Computed values

[GGA-PBEsol] Nb2MoRu4Cu intermetallic (space group P4/mmm), on the lattice of Nb2MoRu4Ag: mean nearest-neighbor separation = 2.699 Å, average distance from the Cu site to its 14 nearest neighbors = 2.879 Å